First-principles data

When the (100) surface plane of SrCa2Cu9 (C2/m) (8.4 Å film) is calculated with DFT-HSE06 (remark: doubtful: it includes the strain energy of another functional's geometry), the surface formation energy is 0.8 J m-2.

We ran DFT-r2SCAN on a vanadium-for-Ti substitution (5-fold site) in titanium dioxide(B) (C2/m) (1 in 12) and found that its total spin moment per cell is 1 μB and its highest spin magnetic moment among all atomic sites is 0.752 μB.

We ran DFT-HSE06 on Pb substituting for Tl (next to 2 At and 4 Br) in Tl4Br3At (Cmmm) (1 in 16) (remark: doubtful: it includes the strain energy of another functional's geometry) and found that its energy of substitution is 1.6 eV.

When In substituting for B (site 2 of 2) in Al2B3N5 (I-4m2) (16.7% In) is calculated with DFT-HSE06, the a is 2.856 Å, the lattice constant c is 20.45 Å, the average of the 4 shortest interatomic distances from the doping site is 2.005 Å and the volume change per atom is 11.45 %.

We ran PBEsol+U on the (010) surface of Ca2MnO4 (Pbam) (4.6 Å film) (remark: doubtful: it includes the strain energy of another functional's geometry) and found that its surface formation energy is 1.8 J m-2.

When the (001) surface plane of Rh8Ni (I4/mmm) (3.8 Å film) is calculated with DFT-r2SCAN, the DOS near E_F (about ±0.2 eV) is 2.183 states/eV per atom.

We ran DFT-HSE06 on a neutral Ag vacancy in Ag2Sn3Se8 (C2/m) (26-atom cell, from the pure elements) (remark: doubtful: it includes the strain energy of another functional's geometry) and found that its formation energy E_f is 1.2 eV.

When the (100) surface plane of HfZr2N (Cmc2_1) (6.4 Å film) is calculated with rev-vdW-DF2, the work function is 3.4 eV.

When the (10-10) surface plane of Sc3RhIn3Sn2 (P-62m) (19.0 Å film) is calculated with DFT-r2SCAN, the mean nearest-neighbour distance is 2.796 Å, the film thickness t from the outermost nuclear positions is 17.30 Å and the minimum interatomic distance is 2.676 Å.

We ran vdW-DF-C09 on an Au-for-Ni substitution in hexagonal Ni3In (1 in 18) (remark: doubtful: it includes the strain energy of another functional's geometry) and found that its energy of substitution is 0.2 eV.

When a Ti-for-Mo substitution in TaVMoRu (P4mm) (1 in 8) is calculated with DFT-HSE06, the DOS near E_F (about ±0.4 eV) is 0.388 states/eV per atom.

When the (100) surface of MoCo3 (Pmmn) (4.0 Å film) is calculated with PET-OMat-S (machine-learned potential), the surface formation energy is 2.4 J m-2.